First-principles data

At the HSE06 level, Cd₂BaO₃ (Pmmn) shows a theoretical energy gap of 1.75 eV. At the HSE06 level, GeS₂-II shows a theoretical energy gap of 3.57 eV. Experimentally, GeS2 (amorphous, glass) has an optical gap of 3.2 eV (approximate).